{"formula": "In-Ga-Zn oxide (amorphous, 1:3:2 metal atomic ratio)", "case": "In atom (neighbours O at 2.04, 2.13, 2.15 and 2.52 Å; nearest metal Ga at 2.92 Å; 2.04 Å from the defect) with the most spin in its sphere at an O vacancy (charge +1; the missing O was bonded to 2 In, 1 Ga and 1 Zn; nearest metals In at 2.0 Å, In at 2.0 Å, Ga at 2.2 Å, Zn at 2.5 Å and Zn at 3.6 Å)", "xc": "LAK on r2SCAN geometries", "remark": "not checked against measurements; a learned potential made the glass; the isotropic part lacks core polarization; this form is never the stable one in HSE06", "¹¹⁵In Fermi contact hyperfine coupling [MHz]": 3895, "¹¹⁵In hyperfine coupling tensor principal component (smallest in magnitude) [MHz]": 3814, "intermediate-magnitude principal value of the ¹¹⁵In hyperfine tensor [MHz]": 3819, "¹¹⁵In hyperfine interaction along the principal axis of strongest coupling [MHz]": 4053}
{"formula": "amorphous In-Ga-Zn oxide (In:Ga:Zn = 5:1:6)", "case": "In atom (neighbours O at 2.09, 2.10 and 2.13 Å; nearest metal Zn at 3.06 Å; 2.38 Å from the defect) with the most spin in its sphere at an O vacancy holding two H (charge +1; as one H on metal and a hydroxyl; the missing O was bonded to 2 In and 1 Ga; nearest metals Ga at 1.9 Å, In at 2.4 Å, In at 2.5 Å, Zn at 3.2 Å and Zn at 3.7 Å)", "xc": "HSE06 on r2SCAN geometries", "remark": "not checked against measurements; a learned potential made the glass; this method's Ga and In couplings were 30 to 70% too small in two measured radicals; the isotropic part lacks core polarization; this form is never the stable one in HSE06", "¹¹⁵In Fermi contact hyperfine coupling [MHz]": 6739, "¹¹⁵In hyperfine coupling tensor principal component (smallest in magnitude) [MHz]": 6628, "intermediate-magnitude principal value of the ¹¹⁵In hyperfine tensor [MHz]": 6632, "¹¹⁵In hyperfine interaction along the principal axis of strongest coupling [MHz]": 6957}
{"formula": "In-Ga-Zn oxide (amorphous, 4:1:1 metal atomic ratio)", "case": "metal with the most spin at an O vacancy holding one H (charge 0; with one electron trapped on metals)", "xc": "HSE06 on r2SCAN geometries", "remark": "not checked against measurements; a learned potential made the glass; this method's Ga and In couplings were 30 to 70% too small in two measured radicals; the isotropic part lacks core polarization; such forms are almost never the stable ones; some sites may ionize in a larger cell; some sites aren't minima in HSE06", "isotropic ¹¹⁵In hyperfine coupling (mean over 4 sites where that is In) [MHz]": 3033, "A_iso(¹¹⁵In) (min. of 4 sites where that metal is In) [MHz]": 1728, "¹¹⁵In isotropic hyperfine constant A_iso (highest of the 4 sites at which that atom is In) [MHz]": 4863, "scatter (1σ) of the isotropic ¹¹⁵In hyperfine coupling (over 4 sites where that is In) [MHz]": 1519}
{"formula": "amorphous In-Ga-Zn oxide (In:Ga:Zn = 2:3:1)", "case": "In atom (neighbours O at 2.10, 2.15, 2.18, 2.18, 2.25 and 2.39 Å; nearest metal Ga at 3.07 Å; 4.1 Å from the defect) at an O vacancy holding one H (charge 0; as H on metal; the missing O was bonded to 1 In and 2 Ga; nearest metals In at 2.0 Å, Zn at 2.2 Å, In at 3.1 Å, Ga at 3.2 Å and Ga at 3.2 Å)", "xc": "r2SCAN meta-GGA", "remark": "not checked against measurements; a learned potential made the glass; this method's Ga and In couplings were 30 to 70% too small in two measured radicals; the isotropic part lacks core polarization; this form is never the stable one in HSE06", "¹¹⁵In Fermi contact hyperfine coupling [MHz]": 247, "¹¹⁵In hyperfine coupling tensor principal component (smallest in magnitude) [MHz]": 242, "intermediate-magnitude principal value of the ¹¹⁵In hyperfine tensor [MHz]": 243, "¹¹⁵In hyperfine interaction along the principal axis of strongest coupling [MHz]": 257}